{"formula": "Zr2GeO6", "sg": "C2/c", "xc": "r2SCAN+rVV10", "formation energy [eV/atom]": -3.2}
{"formula": "As1 Cs5 I3 K1", "sg": "Amm2", "xc": "r2SCAN", "formation energy [eV/atom]": -1.2}
{"formula": "As2 Ge1 Sn1", "sg": "I-42d", "xc": "r2SCAN", "formation energy [eV/atom]": 0.2}
{"formula": "Co2InAlO6", "sg": "R3", "xc": "r2SCAN+U", "formation energy [eV/atom]": -1.8}
{"formula": "SrGe2", "sg": "P63/mmc", "xc": "r2SCAN+rVV10", "formation energy [eV/atom]": -0.5}
{"formula": "Ba2 Cu2 Se3", "sg": "P42₁2", "xc": "r2SCAN", "formation energy [eV/atom]": -1.4}
{"formula": "Mg2 O4 Si1", "sg": "R-3", "xc": "r2SCAN", "formation energy [eV/atom]": -3.0, "measured": "Mg2 O4 Si1 (forsterite, Pnma): formation enthalpy = -2174.4 kJ/mol (298 K, assessed for consistency with phase equilibria)"}
{"formula": "Na4HgS3", "sg": "Amm2", "xc": "HSEsol", "formation energy [eV/atom]": -0.9}
{"formula": "Hf1 O6 Sn2", "sg": "I4/mmm", "xc": "r2SCAN+rVV10", "formation energy [eV/atom]": -2.4}
{"formula": "TaFeSi", "sg": "Ama2", "xc": "r2SCAN", "formation energy [eV/atom]": -0.5}
{"formula": "Cu2 O5 Ti2", "sg": "P2", "xc": "r2SCAN", "formation energy [eV/atom]": -2.4}
{"formula": "Cu1 Mo1 Ni2", "sg": "C2/m", "xc": "r2SCAN", "formation energy [eV/atom]": 0.0}
{"formula": "Fe3 H1", "sg": "I4/mmm", "xc": "r2SCAN", "formation energy [eV/atom]": 0.0}
{"formula": "As2 Ge1 Hf1", "sg": "Cmcm", "case": "no spin", "xc": "r2SCAN+rVV10", "formation energy [eV/atom]": -0.6}
{"formula": "Al2 As4 Be1 Ge2", "sg": "I4₁/amd", "xc": "r2SCAN+rVV10", "formation energy [eV/atom]": -0.3}
{"formula": "In2 Te3", "sg": "C2/m", "case": "no spin", "xc": "r2SCAN+rVV10", "formation energy [eV/atom]": -0.4, "measured": "In2 Te3 (F-43m): formation enthalpy = -45.8 kcal/mol, or -0.397 eV/atom (298 K)"}